Formula & System & Functional & Remark & Transition-state energy relative to the gas-phase reactant [eV] \\
\hline
splitting of surface-bound N$_{2}$H$_{4}$ into 2 surface-bound NH$_{2}$ fragments on the (110) face of molybdenum already carrying 2.7 N(CH$_{3}$)$_{2}$ per square nanometer & 1.12 nm² of surface per periodic cell & optB88-vdW//rev-vdW-DF2 & the same calculation in rev-vdW-DF2 missed its lab check on clean surfaces' barriers; any barrier to entering the layer is left out & -1.23 \\
AlH$_{3}$–N(CH$_{3}$)$_{3}$ bond cleavage in adsorbed AlH$_{3}$(N(CH$_{3}$)$_{3}$) on Ir(111) precovered by 6.8 Cl/nm², giving AlH$_{3}$* + N(CH$_{3}$)$_{3}$* & 1.03 nm² of surface per periodic cell & RPBE//rev-vdW-DF2 & only an estimate, as no saddle converged & -2.07 \\
CH$_{3}$CH$_{2}$I* → CH$_{2}$CH$_{2}$I* + H* on Ru(0001) precovered with 0.6 cymene nm⁻² & 1.59 nm² cell, cymene: p-cymene & rev-vdW-DF2 & this method missed its lab check on clean surfaces' barriers; any barrier to entering the layer is left out; the saddle is mainly another motion than the bond's breaking; a reactant or product has no intact minimum; further bonds break past the saddle & -1.15 \\
H abstraction from CH$_{3}$CH$_{2}$I* forming CH$_{2}$CH$_{2}$I* and H* on Rh(111) functionalized with 1.9 acac per nm² & 1.57 nm² cell, acac: acetylacetonate & rev-vdW-DF2 & this method missed its lab check on clean surfaces' barriers; any barrier to entering the layer is left out & -0.24 \\